First-principles data

BaAu2SiTe4 in #23 by r2SCAN+rVV10 => E_form -0.58 eV/atom